With DFT (PBEsol), we obtain for tantalum niobium molybdenum carbide (Ta2NbMoC4) in C2/m an energy of formation of -0.49 eV/atom.
With DFT (PBEsol), we obtain for TiSiGeNbO8 in I-4m2 an energy of formation of -2.50 eV/atom.